DFT results

DFT (LDA) gives ordered Sn0.5Ge0.5O2 (Pmmm) a calculated minimum vertical band gap of 1.016 eV.

DFT (r2SCAN) predicts that ordered Ba0.5Sr0.25Ca0.25Se (P2/m) has a lowest q = 0 optical phonon frequency ν_opt (minus sign if imaginary) of 59.88 cm^-1, a κ_l,avg (300 K) of 4.168 W/mK and an isotropic average of the lattice thermal conductivity tensor at 300 K in the absence of isotopic disorder of 4.240 W/mK.

DFT-PBEsol predicts that BBr2Cd2O3Rb (R32) (same cell size and shape as RbZn2BO3Br2) (remark: without LO-TO splitting) has a highest-frequency Γ mode without LO–TO splitting of 1303 cm^-1.

HISS predicts that Hg3ZnSTe3 (Amm2) has a volume per atom of 31 Å³ per atom.

DFT-PBEsol predicts that HfN3RuV (Imm2) has a density ρ of 9.791 g cm⁻³, an average nearest-neighbour interatomic distance of 2.041 Å, a lattice parameter a of 3.120 Å, a b of 3.999 Å, a unit-cell parameter c of 10.13 Å and a ⟨d⟩ from the Ru site to its 6 NNs of 2.273 Å.

When unstrained HgS (P3121) is measured, the band gap is 2.0 eV (red form). HSE06+D3 predicts that cinnabar (HgS) ([0001], [1-100] shear strain component = +2.25%) has a calculated minimum vertical band gap of 2.590 eV, a total energy per atom referenced to zero strain of 0.585 meV per atom and a shearing stress of 0.333 GPa.

HSEsol predicts that CdRh5 (P4/mmm) has an average DOS within approximately ±0.2 eV of the Fermi level of 0.864 states/eV per atom.

GW (G0W0@r2SCAN) gives Ga4Al3PAs6 (R3m) a calculated minimum vertical band gap of 2.047 eV.

DFT-PBEsol predicts that hexagonal Gd2O3 (P-3m1) has a net spin moment of 2.8 Bohr magnetons per atom.

hybrid DFT (HSE06) gives BeMgO4Zn2 (I-42m) (remark: without LO-TO splitting) a highest-frequency Γ mode without LO–TO splitting of 651 cm^-1.

DFT-PBEsol gives AgInLaMg (F-43m) a C44 of 26.13 GPa, a Hill-averaged Poisson ratio of 0.345, a longitudinal wave velocity of the polycrystalline aggregate of 3.637 km/s, an aggregate shear-wave velocity V_S of 1.769 km/s and a Debye temperature derived from elastic moduli of 205.0 K.

optB88-vdW gives AsC2SbSc4 (P-6m2) an average DOS within approximately ±0.2 eV of the Fermi level of 0.316 states/eV per atom.